Compound  Space group  Functional  Phonon-limited resistivity at 300 K [μΩ cm]
SrCo₂Al₉  Cmc2₁  r2SCAN  104.0
Zr₃BeB₅  P6̄2m  PBEsol  8.4
Ti3Be2C4  R-3m  r2SCAN  12.4
MgRhB  Pnma  r2SCAN  28.6